DFT results

* Sr5Cu2In (I4/mcm): DFT-r2SCAN 450 nm reflectance 52 %, 550 nm reflectance 62 %, 633 nm reflectance 59 %, 650 nm reflectance 60 %